h-BN, boron vacancy (V_B) by r2SCAN+rVV10 with HSE06 band edges → (−/2−) double acceptor level above the valence band 4.25 eV, (−/2−) double acceptor level below the conduction band 1.27 eV, (2−/3−) triple acceptor level above the valence band 4.27 eV, (2−/3−) triple acceptor level below the conduction band 1.25 eV
ZnInGaO4 (space group Cmcm), indium on the zinc site (In_Zn) by DFT-HSE06 → (+/0) donor level above the valence band 2.72 eV, (+/0) donor level below the conduction band 0.02 eV
As2SeS2 (space group P21/c), fluorine substituting for selenium (F_Se) by DD-RSH-CAM → (+/0) donor level above the valence band 1.20 eV, (+/0) donor level below the conduction band 0.75 eV, (0/−) acceptor level above the valence band 1.51 eV, (0/−) acceptor level below the conduction band 0.45 eV
chalcopyrite CuBS2, copper vacancy (V_Cu) by DFT-HSE06 → (0/−) acceptor level above the valence band 0.13 eV, (0/−) acceptor level below the conduction band 2.64 eV
cooperite (PtS), arsenic substituting for sulfur (As_S) by r2SCAN with HSE06 band edges → (0/−) acceptor level above the valence band 0.08 eV, (0/−) acceptor level below the conduction band 1.58 eV
ordered BeGeAs0.5P1.5 (space group C2), aluminum substituting for germanium (Al_Ge) by r2SCAN with HSE06 band edges → (0/−) acceptor level above the valence band 0.04 eV, (0/−) acceptor level below the conduction band 1.45 eV
enargite-type Cu3PSe4, arsenic substituting for selenium (As_Se), Wyckoff 4b, (x, y, z) = (0.24, 0.66, 0.62) by r2SCAN with HSE06 band edges → (0/−) acceptor level above the valence band 0.04 eV, (0/−) acceptor level below the conduction band 1.02 eV
rock-salt PbSe (space group Fm-3m), Br on Se's site by DFT-HSE06 (remark: further charges may be stable) → (+/0) donor level above the valence band 0.72 eV, (+/0) donor level below the conduction band 0.00 eV
Y2Mo4O15 (space group P21/c), Cl on O's site, site 4e at 0.28 0.65 0.08 by DFT-HSE06 → (+/0) donor level above the valence band 3.45 eV, (+/0) donor level below the conduction band 1.35 eV
o-HfO2 (space group Pca21), scandium–magnesium complex (Sc_Hf–Mg_Hf) by DFT-HSE06 → (0/−) acceptor level above the valence band 0.87 eV, (0/−) acceptor level below the conduction band 5.21 eV, (−/3−) transition level above the valence band 1.69 eV, (−/3−) transition level below the conduction band 4.39 eV
KTP-type RbTiO(PO4), aluminum substituting for titanium (Al_Ti), site at 0.25 0.76 0.82, multiplicity 4, Wyckoff letter a by DFT-HSE06 → (+/0) donor level above the valence band 1.18 eV, (+/0) donor level below the conduction band 3.61 eV, (0/−) acceptor level above the valence band 1.35 eV, (0/−) acceptor level below the conduction band 3.44 eV
ordered CuAlTe0.5S1.5 (space group C2), nitrogen substituting for sulfur (N_S), Wyckoff 2b, (x, y, z) = (0, 0.77, 0.5) by r2SCAN with HSE06 band edges → (0/−) acceptor level above the valence band 0.11 eV, (0/−) acceptor level below the conduction band 2.27 eV
CaGeSiO5 (space group C2/c), aluminum substituting for silicon (Al_Si) by DFT-HSE06 (remark: further charges may be stable) → (+/0) donor level above the valence band 0.50 eV, (+/0) donor level below the conduction band 5.22 eV, (0/−) acceptor level above the valence band 0.83 eV, (0/−) acceptor level below the conduction band 4.89 eV
2H-WS2 (space group P63/mmc), aluminum interstitial defect (Al_i) by DD-RSH-CAM (remark: further charges may be stable) → (3+/2+) triple donor level above the valence band 0.06 eV, (3+/2+) triple donor level below the conduction band 1.56 eV, (2+/+) double donor level above the valence band 0.39 eV, (2+/+) double donor level below the conduction band 1.23 eV, (+/0) donor level above the valence band 1.54 eV, (+/0) donor level below the conduction band 0.08 eV
ordered Mg0.5Cd0.5Te0.75Se0.25 (space group C2), nitrogen substituting for selenium (N_Se) by r2SCAN+rVV10 with HSE06 band edges (remark: further charges may be stable) → (0/−) acceptor level above the valence band 0.33 eV, (0/−) acceptor level below the conduction band 1.99 eV
BeZnGe2As4 (space group I-42m), samarium substituting for zinc (Sm_Zn) by r2SCAN with HSE06 band edges (remark: 4f levels left out) → (+/0) donor level above the valence band 0.45 eV, (+/0) donor level below the conduction band 0.01 eV